Formula & Case & Method & Remark & ΔEB(Ni 2p3/2) relative to the substrate line [eV] & Ni 2p3/2 initial-state shift vs. the substrate line [eV] & Final-state contribution to the Ni 2p3/2 core-level shift relative to the substrate peak [eV] \\
\hline
bare NiSi(010), in the setting Pnma, whose b is the shortest axis & surface Ni atom (bonded to H and 5 Si, and to Al of the adsorbate; 0.2 Å above the adsorbate-free surface's top heavy atom) beside intact adsorbed AlH3(NMe3), coverage 0.89 per nm² & r²SCAN ΔSCF on r²SCAN+rVV10 geometries & its lab check passed, but had no case like this; the thin slab distorts; the surface is metastable, as it has a lower form; at best metastable, as a reacted form is lower & -0.55 & -0.35 & -0.20 \\